orthorhombic Pa-Cu-Au compound Pa₂CuAu₃ (Pmm2, no. 25) | DFT (r2SCAN) | formation energy -0.3 eV per atom
hexagonal ReAs₂ (rhenium arsenide) (P6₃/mmc, no. 194) | DFT (r2SCAN) | formation energy 0.1 eV per atom
K15Sc7Ir8O30 (C2/m) | hybrid DFT (HSE06) | formation energy -1.9 eV per atom
orthorhombic CsPt₂Te₃ (cesium platinum telluride) (Pmmn, no. 59) | r²SCAN+rVV10 | formation energy -0.5 eV per atom
ZnTiO3 (Imma) | DFT (r2SCAN) | formation energy -2.7 eV per atom; vs measured: ZnTiO3 (R-3): formation enthalpy = -309.1 kcal/mol, or -2.681 eV/atom (298 K)
monoclinic Al₂Cr₃O₁₂ (aluminum chromium oxide) (P2₁/c, no. 14) | DFT (r2SCAN) | formation energy -2.2 eV per atom
CuMoO3 (P-1) | r²SCAN+U | formation energy -1.5 eV per atom
monoclinic Zr₂SnO₅ (zirconium tin oxide) (P2₁/c, no. 14) | r²SCANh | formation energy -3.1 eV per atom
hexagonal Ti-Mn-Co compound Ti₂Mn₃Co (P6₃/mmc, no. 194) | DFT (r2SCAN) | formation energy -0.2 eV per atom
Th2Te3Se3 (Pm) | DFT (r2SCAN) | formation energy -1.4 eV per atom
monoclinic Sr₃GeI₂ (C2/m, no. 12) | r²SCAN+rVV10 | formation energy -1.4 eV per atom
Mo4N3 (I4/mmm) | DFT (PBEsol) | formation energy -0.3 eV per atom
tetragonal Y₂CoOs₃Si₄ (yttrium cobalt osmium silicide) (P4mm, no. 99) | DFT (r2SCAN) | formation energy -0.7 eV per atom
V5B12 (C2/m) | DFT (r2SCAN) | formation energy -0.7 eV per atom
orthorhombic La-Rh-Cu compound La₂RhCu₂ (Cmcm, no. 63) | DFT (r2SCAN) | formation energy -0.4 eV per atom
rhombohedral Sr₃Cd₂As₂Se₂ (R-3m, no. 166) | r²SCANh | formation energy -1.5 eV per atom